First-principles data

Task: estimate the GGA-PBEsol result for a neutral B vacancy in HfFe5B2 in Immm (24-atom cell).
Answer: density of states within about 0.4 eV of the Fermi energy 0.756 states/eV per atom, spin polarization near the Fermi level -13.95 %, net magnetic moment of the simulation cell (spin only) 26.77 μB and max. atomic spin moment ms 2.084 μB

Q: What does MACE-MPA-0 (machine-learned potential) give for calcium on the hafnium site in Hf₂Ge in #140 (1-in-16 replacement)?
A: The energy of substitution is 1.75 eV.